Simulation summary

r2SCAN meta-GGA predicts that BaMo$_6$O$_{12}$ (R$\bar{3}$, rhombohedral) has a calculated band gap E$_g$ of 1.8 eV. HSE06 hybrid DFT predicts that SrHgTe$_2$ (I4/mcm, tetragonal) has a calculated band gap E$_g$ of 1.2 eV.